Computed values

Q: What does r²SCAN give for Ag1 Al2 Cr1 [Pmm2]?
A: The formation enthalpy is -0.11 eV/atom.

Q: What does r2SCAN+rVV10 give for Al1 Ga1 S1 Te1 [P6$_{3}$mc]?
A: The formation enthalpy is -0.64 eV/atom.